NiGe2 (Cmce), +2% biaxial strain in the (001) plane
functional: SCAN
electronic DOS in a window of about ±0.4 eV centered on the Fermi energy: 0.372 states/eV per atom

Zr₂Ni₂Ge₃Si (Pm)
functional: MACE-MPA-0 (machine-learned potential)
lowest zone-center optical phonon frequency (negative if imaginary): 64.85 1/cm